{"compound": "bare WC(0001), ending in W", "system": "ordered monolayer of the carboxylic acid C19H38O2 (R-COOH → RCOO* + ½ H2, R = octadecyl), 3.9 × 10¹⁴ molecules/cm², 2 per cell", "method": "optB88-vdW on rev-vdW-DF2 geometries", "remark": "not checked against measurements; noisy by about 0.05 eV", "Φ_bare [eV]": 5.10}
{"compound": "bare Ir(111)", "system": "ordered monolayer of the thiol C12H23F3S (R-SH → RS* + ½ H2, R = 12,12,12-trifluorododecyl), 3.93 molecules per nm², 1 per cell", "method": "BEEF-vdW on rev-vdW-DF2 geometries", "remark": "not checked against measurements", "Φ_bare [eV]": 5.72}
{"compound": "adsorbate-free Al(111) surface", "system": "ordered monolayer of the phosphonic acid C8H19O3P (R-PO(OH)2 → RPO3H* + ½ H2, R = octyl), 4.15 × 10¹⁴ molecules/cm², 2 per cell", "method": "r2SCAN+rVV10 on rev-vdW-DF2 geometries", "remark": "not checked against measurements", "Φ_bare [eV]": 4.15}
{"compound": "adsorbate-free Pt(111) surface", "system": "ordered monolayer of the carboxylic acid C19H38O2 (R-COOH → RCOO* + ½ H2, R = octadecyl), 3.75 × 10¹⁴ molecules/cm², 1 per cell", "method": "optB88-vdW on rev-vdW-DF2 geometries", "remark": "not checked against measurements; noisy by about 0.05 eV", "Φ_bare [eV]": 6.00}
{"compound": "adsorbate-free Au(111) surface", "system": "ordered monolayer of the sulfonic acid C12H26O3S (R-SO3H → RSO3* + ½ H2, R = dodecyl), 3.43 × 10¹⁴ molecules/cm², 1 per cell", "method": "optB88-vdW on rev-vdW-DF2 geometries", "remark": "not checked against measurements; noisy by about 0.05 eV; without the herringbone reconstruction", "Φ_bare [eV]": 5.48}